Calculated properties

NiV9O15 (P-1) by r2SCAN+U => elastic constant C<sub>24</sub> 3.3 GPa, elastic constant C<sub>25</sub> 1.4 GPa, elastic constant C<sub>26</sub> -4.9 GPa, elastic constant C<sub>34</sub> -1.1 GPa, elastic constant C<sub>35</sub> 1.8 GPa, elastic constant C<sub>36</sub> 7.6 GPa
ordered Sr<sub>0.75</sub>Ca<sub>0.25</sub>Ir<sub>2</sub> (R3m, no. 160) by r2SCAN => net spin moment 0.15 μ_B/atom
Al<sub>2</sub>Au<sub>5</sub>Pd<sub>5</sub> (C2/m, no. 12) by r2SCAN => principal component of the electric field gradient at the aluminum site -1.17 ×10²¹ V/m², EFG asymmetry (Al) 0.17, magnitude of the Al quadrupole coupling constant 4.16 MHz, highest nuclear quadrupole resonance frequency of aluminum 1.24 MHz
Ca<sub>3</sub>PdSn<sub>3</sub> (C2/m, no. 12) by r2SCAN (remark: metallic, and in good metals electrons carry most of the heat) => B/G 1.78, longitudinal elastic wave velocity (v<sub>l</sub>) 4.22 km/s, transverse speed of sound 2.39 km/s, average sound speed v<sub>avg</sub> 2.66 km/s, Debye temperature (Θ<sub>D</sub>) 264 K, κ<sub>ph</sub>,min 0.56 W/m-K
I<sub>4</sub>Na<sub>2</sub>Sr (Imma, no. 74) by r2SCAN+rVV10 => atomic volume 41.8 Å³/atom
Co<sub>4</sub>GeMn<sub>3</sub> (I4/mmm, no. 139) by r2SCAN => elastic constant C<sub>11</sub> 381 GPa, elastic constant C<sub>12</sub> 84.3 GPa, elastic constant C<sub>13</sub> 156 GPa, elastic constant C<sub>33</sub> 303 GPa, elastic constant C<sub>44</sub> 157 GPa, elastic constant C<sub>66</sub> 78.2 GPa
NiNb3S6 (P6322) by r2SCAN => shear modulus 63.0 GPa, Young's modulus (Y) 153 GPa, Poisson's ratio 0.21, density 5.04 g/cc, bulk modulus under hydrostatic loading 84.8 GPa, elastic anisotropy (universal index) 0.33; vs lab value: density 5.15 g/cm³ (X-ray)
AgCrP2S6 (P2/c) by r2SCAN+rVV10 => shear modulus 16.4 GPa, Young's modulus (Y) 42.1 GPa, Poisson's ratio 0.28, density 3.39 g/cc, bulk modulus under hydrostatic loading 26.2 GPa, elastic anisotropy (universal index) 3.6
AcAl(PO4)2 (C2/m) by r2SCAN => m<sub>e</sub>*[010] 0.52 m_0, effective mass of electrons at an angle of 2° to [101] 0.59 m_0, effective mass of electrons at an angle of 8° to [10−1] 0.66 m_0
C-type indium metaphosphate by r2SCAN => P–O nearest-neighbor distance 1.48 angstrom, In–O nearest-neighbor distance 2.10 angstrom
RbAsIF3 (P-1) by r2SCAN => As–F nearest-neighbor distance 1.76 angstrom, Rb–F nearest-neighbor distance 2.83 angstrom, As–I nearest-neighbor distance 3.27 angstrom
BeGa<sub>4</sub>MnSe<sub>8</sub> (P-4, no. 81) by r2SCAN => occupied Se 4p band center relative to the valence band maximum -2.46 eV
BiLaRh (Pnma, no. 62) by r2SCAN => principal component of the electric field gradient at the bismuth site 16.2 ×10²¹ V/m², EFG asymmetry (Bi) 0.03, magnitude of the Bi quadrupole coupling constant 165 MHz, highest nuclear quadrupole resonance frequency of bismuth 27.6 MHz
Bi<sub>5</sub>Cu<sub>2</sub>O<sub>12</sub> (C2/m, no. 12) by r2SCAN+U => total DOS at the Fermi energy calculated with SOC 0.21 per eV per atom
Cs3Sr2PaO6 (C2/m) by r2SCAN => heat of formation -2.75 eV/atom
AuGeU (P6<sub>3</sub>/mmc, no. 194) by r2SCAN => 4s-projected electron count per Ge site in the occupied bands 1.4, occupied Ge 4s band centre relative to E<sub>F</sub> -8.78 eV, 4p-projected electron count per Ge site in the occupied bands 3.0, occupied Ge 4p band centre relative to E<sub>F</sub> -2.76 eV